DFT results

r²SCAN gives the (011) face of PrPt2Si in Pnma, no. 62 a surface formation energy of 1.07 J m-2.
PBEsol predicts that the (10-11) face of Nb6Cr7 in R-3m, no. 166 (nonmagnetic calculation) has a surface formation energy of 3.16 J m-2.
r2SCAN+rVV10 predicts that the (010) face of Ca3YTe4 in Cmmm, no. 65 has a surface formation energy of 0.51 J m-2.
r²SCAN predicts that the (10-14) face of Hf2Nb2C3 in R-3m, no. 166 has a surface formation energy of 2.55 J m-2.